Calculated properties

HSE06+D3 gives ThZnAsN [Cmc2<sub>1</sub>, #36] a magnetization M of 0.00 μ_B/atom.

r2SCAN, harmonic predicts that CsIr<sub>2</sub>Si<sub>2</sub> [I4/mmm, #139] has a r2SCAN wavenumber of the lowest Γ-point optical phonon (negative when imaginary) of 59 1/cm, a highest optical phonon frequency at the Gamma point calculated with r2SCAN without LO/TO splitting of 372 1/cm, a r2SCAN minimum phonon frequency ω<sub>min</sub> over cell-doubling modes (< 0 if imaginary) of 29 1/cm, a most negative vibrational frequency with the r2SCAN meta-GGA (0 if all frequencies are real) of 0 1/cm, an ω<sub>max</sub> (r2SCAN) of 425 1/cm and a r2SCAN phonon frequency averaged over all modes of 198 1/cm.